First-principles data

Crystal & Space group & Case & Method & Result \\
\hline
Na$_{5}$AuAs$_{2}$ & R-3m, No. 166 & - & r2SCAN meta-GGA & min. optical phonon freq. at Γ (imag. as negative) 57.83 cm⁻¹ \\
ordered AlAs$_{0.25}$Sb$_{0.75}$ & I-42m, No. 121 & - & revTPSS & atomic volume 27.7 Å3/atom \\
Hf2Ni3CuAl2 & P3m1 & - & MN12-SX & electronic DOS in a window of about ±0.2 eV centered on the Fermi energy 0.236 states/eV per atom \\
Nb4SiC2P & P-6m2 & - & PET-OMat-S (machine-learned potential) & formation energy -0.66 eV atom⁻¹ \\
CaSO & Imm2 & - & r²SCAN+D3(BJ)-ATM & formation energy -1.97 eV atom⁻¹ \\
Au5Zn & P-62m & - & DFT-LDA & formation energy -0.08 eV atom⁻¹ \\
PbZn4S3Se2 & I4mm & - & HSE06 hybrid DFT & calculated energy band gap 0.00 eV \\
Fe$_{7}$Ni & Pmmm, No. 47 & biaxially strained by -1% in the (100) plane & DFT (PBEsol) & longest Ni–neighbour distance in the first coordination sphere 2.432 Å; perpendicular strain ε$_{⊥}$ along the (100) normal 1.362 % \\
P4SO6 & P21/c & at 1 GPa & rVV10 & min. optical phonon freq. at Γ (imag. as negative) 50.78 cm⁻¹ \\
Al$_{3}$BNP$_{3}$ & Cm, No. 8 & - & HSE06 hybrid DFT & calculated energy band gap 0.99 eV \\
ordered AlP$_{0.5}$Sb$_{0.5}$ & P3m1, No. 156 & - & r2SCAN meta-GGA & formation energy -0.41 eV atom⁻¹ \\
Ca$_{4}$Pd$_{2}$Au & R-3m, No. 166 & - & DFT (PBEsol) & formation energy -0.58 eV atom⁻¹ \\